tetragonal SeZr3 [P42/n, tetragonal] by DFT (r2SCAN) -> formation energy -0.8 eV/atom
triclinic Ag4Al2Zn3 [P-1, triclinic] by DFT (r2SCAN) -> formation energy 0.0 eV/atom
rhombohedral AgBr6Li2Sb [R3, rhombohedral] by r2SCAN+rVV10 -> formation energy -1.0 eV/atom
orthorhombic C4Ni13Yb4 [Cmmm, orthorhombic] by DFT (r2SCAN) -> formation energy -0.2 eV/atom
trigonal Cs2H6IrNa [P-3m1, trigonal] by DFT (r2SCAN) -> formation energy -0.5 eV/atom
orthorhombic MgMnS4Zr [Imma, orthorhombic] by DFT (r2SCAN) -> formation energy -1.5 eV/atom
FrMoF6 [Immm] by r2SCAN+U -> formation energy -2.8 eV/atom
monoclinic CuIrO5Pb [C2/c, monoclinic] by DFT (r2SCAN) -> formation energy -0.9 eV/atom
monoclinic Au4Ba3In7 [C2/m, monoclinic] by DFT (r2SCAN) -> formation energy -0.6 eV/atom
Y3RhPt2 [Cmmm] by DFT (r2SCAN) -> formation energy -1.1 eV/atom
orthorhombic CuF4LiNa [Imma, orthorhombic] by DFT (r2SCAN) -> formation energy -2.5 eV/atom
BaCdPuO5 [C2/c] by DFT (r2SCAN) -> formation energy -2.5 eV/atom
La2ScRh4Si3 [P-4m2] by DFT (r2SCAN) -> formation energy -1.1 eV/atom
rhombohedral BaNi2Rh [R3m, rhombohedral] by DFT (r2SCAN) -> formation energy -0.1 eV/atom
cubic CoHfRuSn [F-43m, cubic] by DFT (r2SCAN) -> formation energy -0.5 eV/atom
tetragonal Bi2ClIO2 [P4mm, tetragonal] by r2SCAN+rVV10 -> formation energy -1.3 eV/atom
La4AuIn12 [Im-3m] by DFT (r2SCAN) -> formation energy -0.6 eV/atom
monoclinic Ba2CuF6 [C2/m, monoclinic] by DFT (r2SCAN) -> formation energy -3.4 eV/atom
orthorhombic NaPSi [Cmcm, orthorhombic] by DFT (r2SCAN) -> formation energy -0.4 eV/atom
hexagonal AuSb2Sc6 [P-62m, hexagonal] by DFT (r2SCAN) -> formation energy -0.8 eV/atom
cubic Cs2F6GdTl [Fm-3m, cubic] by DFT (r2SCAN) -> formation energy -3.3 eV/atom
rhombohedral ordered CuTe0.5S0.5 [R3m, rhombohedral] by DFT (r2SCAN) -> formation energy -0.2 eV/atom
BaSrFeO4 [Cmcm] by r2SCAN+U -> formation energy -2.5 eV/atom
orthorhombic C8H20Cl4O6Tc [Fdd2, orthorhombic] by r2SCAN+rVV10 -> formation energy -0.6 eV/atom
CrFeCoNi [Pm] by DFT (r2SCAN) -> formation energy 0.1 eV/atom
La2PtSe [R-3m] by r2SCAN+rVV10 -> formation energy -1.7 eV/atom
hexagonal Ru12Si7Y2 [P-6, hexagonal] by DFT (r2SCAN) -> formation energy -0.6 eV/atom
CaLaCuS3 [Pnma] by DFT (r2SCAN) -> formation energy -1.9 eV/atom
Ba2Bi2Se5 [Ima2] by r2SCAN+rVV10 -> formation energy -1.2 eV/atom
orthorhombic GaRbSnTe3 [Cmcm, orthorhombic] by r2SCAN+rVV10 -> formation energy -0.6 eV/atom
AuGeS [Pca21] by DFT (r2SCAN) -> formation energy -0.1 eV/atom
triclinic C18H28CoF6O6 [P-1, triclinic] by r2SCAN+rVV10 -> formation energy -0.6 eV/atom